Within HSE06-D3//r2SCAN+rVV10, HNMe2 adsorbed on bare α-Al2O3(0001) (molecular adsorption, coverage 0.73 nm⁻²) is found to have an adsorption energy (negative if bound) of -2.25 eV. EtOH adsorbed on bare Ge(100), with buckled dimers (p(2×2)) (molecular adsorption, coverage 0.78 nm⁻²) was studied in r2SCAN+rVV10 (remark: this method missed its lab check), where its adsorption energy (negative if bound) equals -0.97 eV. Mo(CO)6 adsorbed on amorphous HfO2 with 6.7 OH per nm² (coverage 0.84 per nm², intact) was studied in ωB97M-V//r2SCAN+rVV10 (remark: not checked against measurements; one small patch, and a learned potential made the glass), where its adsorption energy (negative if bound) equals -0.81 eV. Within r2SCAN+rVV10, NH3 on the fluorinated rutile SnO2(110) surface carrying 4.7 terminal and 4.7 bridging F atoms per nm² (molecular adsorption, coverage 0.78 nm⁻²) (remark: not checked against measurements; depends on the slab's thickness) is found to have an adsorption energy (negative if bound) of -1.24 eV. Within ωB97M-V//r2SCAN+rVV10, Cr(CO)6 adsorbed on Cl-terminated Si(100)-(2×1) with one Cl per dimer atom (molecular adsorption, coverage 0.85 nm⁻²) (remark: not checked against measurements) is found to have an adsorption energy (negative if bound) of -0.35 eV. Within RPBE//rev-vdW-DF2, adsorbed CO on β-phase Mo2N(001) with a mixed Mo–N termination (remark: the same calculation in rev-vdW-DF2 missed its lab check) is found to have an adsorption energy (negative if bound) of -1.38 eV and a formation energy (against CH4(g), H2O(g) and H2(g)) of 1.34 eV. CH2CCH2 adspecies on the Si termination of tetragonal WSi2(112) was studied in r2SCAN+rVV10//rev-vdW-DF2 (remark: the same calculation in rev-vdW-DF2 missed its lab check), where its adsorption energy (negative if bound) equals -2.21 eV and its formation energy (against CH4(g) and H2(g)) equals 2.99 eV. Within RPA+rSE@PBEsol//r2SCAN+rVV10, adsorption system of MoOCl4 on hydroxylated ZrO2(-111) (monoclinic phase), 4.5 bridging OH nm^-2 (molecular adsorption, coverage 0.75 nm⁻²) (remark: not checked against measurements; a bond of the surface opens) is found to have an adsorption energy (negative if bound) of -2.39 eV. Within r2SCAN+rVV10, tBuNH2 adsorbed on bare Ir(111) (molecular adsorption, coverage 0.98 nm⁻²) (remark: this method missed its lab check) is found to have an adsorption energy (negative if bound) of -1.74 eV. TiCpCl3 adsorbed on Si-terminated C49-TiSi2(021) (axes a < c < b) was studied in optB88-vdW//rev-vdW-DF2 (remark: the same calculation in rev-vdW-DF2 missed its lab check), where its adsorption energy (negative if bound) equals -0.54 eV and its formation energy (against Ti(s), CH4(g), HCl(g) and H2(g)) equals 0.36 eV. Within RPBE-D3//r2SCAN+rVV10, trimethyl(pyrrolidino)silane adsorbed on β-Si3N4(0001) with 6.0 NH2 and 6.0 NH per nm² (molecular adsorption, coverage 0.67 nm⁻²) (remark: not checked against measurements) is found to have an adsorption energy (negative if bound) of -0.70 eV. Within rev-vdW-DF2, the HN(CH3)2 adsorbate on the Hf/N-terminated HfN(100) facet (remark: this method missed its lab check; the program warned about an electronic state) is found to have an adsorption energy (negative if bound) of -1.21 eV and a formation energy (against CH4(g), NH3(g) and H2(g)) of 0.68 eV. Al(EtCp)(CH3)2 adsorbed on Al/Ni-terminated NiAl(110) was studied in r2SCAN+rVV10//rev-vdW-DF2 (remark: the same calculation in rev-vdW-DF2 missed its lab check), where its adsorption energy (negative if bound) equals -1.60 eV and its formation energy (against Al(s), CH4(g) and H2(g)) equals 7.60 eV. SiMe3(NHSiMe3) adsorbed on hydroxylated bixbyite Y2O3(111), with 3.1 bridging OH per nm² (molecular adsorption, coverage 0.52 nm⁻²) was studied in HSE06-D3//r2SCAN+rVV10 (remark: not checked against measurements), where its adsorption energy (negative if bound) equals -1.29 eV. the AlCl3 adsorbate on the Al/Sc-terminated Al3Sc(111) facet was studied in RPBE//rev-vdW-DF2 (remark: the same calculation in rev-vdW-DF2 missed its lab check), where its adsorption energy (negative if bound) equals -0.90 eV and its formation energy (against Al(s), HCl(g) and H2(g)) equals -3.79 eV. Within HSE06-D3//r2SCAN+rVV10, OH/α-quartz SiO2(0001), geminal silanol density 9.7 nm⁻² (molecular adsorption, coverage 0.70 nm⁻²) (remark: the same calculation in r2SCAN+rVV10 missed its lab check) is found to have an adsorption energy (negative if bound) of -0.41 eV. BuOH adsorbed on TiN(111), with a full layer of O in the places of the next N (molecular adsorption, coverage 1.08 nm⁻²) was studied in r2SCAN+rVV10 (remark: not checked against measurements; an idealized termination; a bond of the surface opens), where its adsorption energy (negative if bound) equals -0.74 eV. Within rev-vdW-DF2//r2SCAN+rVV10, the PH3/GaAs(110) adsorption system with a bare substrate (molecular adsorption, coverage 0.74 nm⁻²) (remark: the same calculation in r2SCAN+rVV10 missed its lab check) is found to have an adsorption energy (negative if bound) of -0.66 eV. NbCl5 adsorbed on bare cubic TaN(100), distorted (coverage 0.65 per nm², intact) was studied in r2SCAN+rVV10 (remark: this method missed its lab check; distant slab atoms move, so it may depend on the cell's size; the thin slab distorts; the surface is metastable, as it has a lower form), where its adsorption energy (negative if bound) equals -6.52 eV. WF6 on 1 ML fcc-site H preadsorbed on Ru(0001) (molecular adsorption, coverage 0.99 nm⁻²) was studied in r2SCAN+rVV10 (remark: not checked against measurements), where its adsorption energy (negative if bound) equals -0.37 eV. Within r2SCAN+rVV10, SiH3(NiPr2) adsorbed on a free monolayer of MoS2, with one top S in 16 missing (coverage 0.72 per nm², intact) (remark: not checked against measurements) is found to have an adsorption energy (negative if bound) of -0.54 eV. Within r2SCAN+rVV10, CH3COOH adsorbed on bare Al(111) (molecular adsorption, coverage 0.91 nm⁻²) (remark: this method missed its lab check) is found to have an adsorption energy (negative if bound) of -0.93 eV. O2 adsorbed on bare rutile TiO2(110) (coverage 0.87 per nm², intact) was studied in r2SCAN+rVV10 (remark: not checked against measurements; depends on the slab's thickness), where its adsorption energy (negative if bound) equals -0.28 eV. Within r2SCAN+rVV10//rev-vdW-DF2, SiH2Cl2 adsorbate on Si-terminated RhSi(011) with the MnP structure (lattice axes b < a < c) (remark: the same calculation in rev-vdW-DF2 missed its lab check; some starts fell apart, so it may be short-lived) is found to have an adsorption energy (negative if bound) of -0.53 eV and a formation energy (against HCl(g), SiH4(g) and H2(g)) of -2.19 eV. Zr(NEtMe)4 adsorbed on fluorinated wurtzite ZnO(10-10), with 11.9 F per nm² (molecular adsorption, coverage 0.50 nm⁻²) was studied in ωB97M-V//r2SCAN+rVV10 (remark: not checked against measurements; the surface is metastable, as it has a lower form; a bond of the surface opens), where its adsorption energy (negative if bound) equals -2.99 eV. SiMe3Cl adsorbed on 4H-SiC(0001), with one H on each top Si atom (molecular adsorption, coverage 1.02 nm⁻²) was studied in r2SCAN+rVV10 (remark: not checked against measurements), where its adsorption energy (negative if bound) equals -0.28 eV. Within RPBE, SiH4(ads) on clean Re(0001) (molecular adsorption, coverage 0.95 nm⁻²) (remark: the same calculation in r2SCAN+rVV10 missed its lab check; partly dissociated, with a bond stretched by over 18%) is found to have an adsorption energy (negative if bound) of -2.09 eV. AlMe3 adsorbed on fluorinated β-Ga2O3(010), with 2.9 terminal F and 8.7 bridging F per nm² (coverage 0.73 per nm², intact) was studied in HSE06-D3//r2SCAN+rVV10 (remark: not checked against measurements; partly dissociated, with a bond stretched by over 18%; counts from the monomer, though the vapour can be largely dimers; the surface is metastable, as it has a lower form; at best metastable, as a reacted form is lower in r2SCAN+rVV10), where its adsorption energy (negative if bound) equals -2.04 eV. SiHCl3 adsorbed on bare RuAl(110) (coverage 1.00 per nm², intact) was studied in vdW-DF2 (remark: the same calculation in r2SCAN+rVV10 missed its lab check; at best metastable, as a reacted form is lower in r2SCAN+rVV10), where its adsorption energy (negative if bound) equals -0.42 eV. Within RPBE-D3//r2SCAN+rVV10, SiH2I2 on am-InGaZnO4 with a surface OH concentration of 6.9×10¹⁴ cm⁻² (molecular adsorption, coverage 0.86 nm⁻²) (remark: not checked against measurements; one small patch, and a learned potential made the glass; the surface is metastable, as it has a lower form; at best metastable, as a reacted form is lower in r2SCAN+rVV10) is found to have an adsorption energy (negative if bound) of -0.82 eV. Within r2SCAN+rVV10, 1,3-dimethylimidazol-2-ylidene adsorbed on bare Mo(110) (molecular adsorption, coverage 0.89 nm⁻²) (remark: this method missed its lab check) is found to have an adsorption energy (negative if bound) of -3.68 eV. atomic Cl adsorbate/Rh(211) system was studied in optB88-vdW//rev-vdW-DF2 (remark: the same calculation in rev-vdW-DF2 missed its lab check), where its adsorption energy (negative if bound) equals -3.84 eV and its formation energy (against HCl(g) and H2(g)) equals -1.63 eV.